HSE06 gives Cs₂H₆MnNa [P3̄m1] (remark: doubtful) an average electron effective mass of 1.21 m₀.

r2SCAN+D3(BJ)-ATM gives substitutional rubidium on the barium site (site 1 of 2) in Ba₄GaO₈Ta [Cmmm] (8.33% Rb-doped) a net spin magnetic moment per cell of 1 Bohr magnetons and a highest spin magnetic moment among all atomic sites of 0.226 Bohr magnetons.

HSE06+D3(BJ) gives a sheet of WMoVSe6 [Cm] (2 layers) a theoretical band gap of 0.59 eV.

PBEsol predicts that the (010) surface of Ti2Nb2CN3 [C2/m] (4.6 Å film) has a theoretical band gap of 0.00 eV.

BEEF-vdW predicts that AlGaRhRuTa₂ [Amm2] has a volume of 15.5 Å^3/atom.

GFN1-xTB (tight binding) predicts that substitutional bismuth on the germanium site (site 4 of 5) in ordered Ge₂.₅Si₁.₅C₃ [Cm] (on 1 of 15 sublattice sites) has a density of electronic states g(E) within roughly 0.4 eV on either side of the Fermi level of 0.146 states/eV per atom.

MACE-MPA-0 (machine-learned potential) gives Ba₂CuZn [R3m] a lowest zone-center optical phonon frequency (negative if imaginary) of 49.19 cm-1.

PBEsol predicts that the (10-11) surface of YCr6Ge6 [P6/mmm] (3.9 Å film) has a WF of 4.68 eV.

PBEsol predicts that Br₆Cs₂DyLi [P4/mmm] has an E_form of -1.92 eV per atom.

PBEsol predicts that a (001) film of EuCrO3 (about 8 Å thick) (remark: not the ground state) has a WF of 4.27 eV.

SevenNet-0 (machine-learned potential) gives substitutional iron on the iridium site in IrMo₃ [Pm3̄n] (on 1 of 8 sublattice sites) a ΔE_sub of 1.18 eV.

mBEEF predicts that LaO₄Sc₂ [I4₁/amd] has a density of electronic states g(E) within roughly 0.4 eV on either side of the Fermi level of 0.434 states/eV per atom.

PBEsol gives a neutral rhodium antisite on the zirconium site in InIrRhZr [I4̄m2] (cell size N_atoms = 32) a density of electronic states g(E) within roughly 0.4 eV on either side of the Fermi level of 0.365 states/eV per atom.

PBEsol predicts that the (100) surface plane of Ca₂O₄Pt [Pbam] (slab thickness = 8.6 Å) has a surface energy per unit area of 1.88 J/m².

HISS predicts that DyPtSb [F-43m] has a density of electronic states g(E) within roughly 0.2 eV on either side of the Fermi level of 2.340 states/eV per atom, a spin polarisation near the Fermi level of -99.99 % and a highest spin magnetic moment among all atomic sites of 5.002 Bohr magnetons.

r2SCAN+rVV10 predicts that the (100) surface plane of FeSi₂Zr₂ [P4/mbm] (slab thickness = 9.2 Å) has a WF of 3.75 eV.